HSE06 on r2SCAN geometries gives an O atom (bonded to 3 In; to 3 In and 1 Zn without the defect; 2.19 Å from the defect) at an O vacancy (charge +2; the missing O was bonded to 2 In, 1 Ga and 1 Zn; nearest metals In at 2.0 Å, Zn at 2.1 Å, Ga at 2.3 Å, In at 2.8 Å and In at 2.8 Å) in a-InGaZnO4 (cooling rate 3 K/ps) (remark: such values missed their lab check; a learned potential made the glass; includes a lasting rearrangement of the glass) a ¹⁷O QCC (C_Q) of 5.55 MHz.